First-principles data

α-Al2O3 (#167), Pt atom occupying an Al lattice site (PtAl), q = -3, Pt displaced from the lattice site after relaxation by r²SCAN -> distance r(Pt–O) to the nearest O (counting atoms neighbouring Pt or its initial position) 1.96 Å, Pt–O stretching force constant for the nearest O among the neighbors of Pt and of its initial site 20.9 eV/Å², d(Pt–O) for the 2nd closest O neighboring Pt or its starting site 1.99 Å, Pt–O bond-stretching force constant k (2nd closest O among the neighbours of Pt and of its original site) 17.9 eV/Å², Pt–O distance for the 3rd nearest O atom among the neighbors of Pt and of its initial site 2.36 Å, stretching constant k(Pt–O) for the 3rd nearest O among atoms neighboring Pt or its starting site 4.0 eV/Å²
Ti2CN (#141), Os_i migration, ordered alloy by r²SCAN -> Bader charge on Os at the saddle point 0.30 e, magnetic moment of Os at the transition state 0 μB, saddle-point relaxation volume 27.2 Å^3, closest Os-N contact in the saddle-point configuration 1.84 Å, closest Os-C contact in the saddle-point configuration 2.11 Å, closest Os-Ti contact in the saddle-point configuration 2.19 Å